First-principles data

We ran r²SCAN+rVV10 on WS2 (P6_3/mmc) (2H polytype, in tension along [2-1-10], other stresses relaxed) and found that its length of the most stretched W–S bond at 0% tensile strain is 2.406 Å, its length of the most stretched W–S bond at 1% tensile strain is 2.412 Å, its length of the most stretched W–S bond at 2.5% tensile strain is 2.420 Å, its length of the most stretched W–S bond at 5% tensile strain is 2.434 Å, its length of the most stretched W–S bond at 7.5% tensile strain is 2.450 Å and its length of the most stretched W–S bond at 10% tensile strain is 2.465 Å.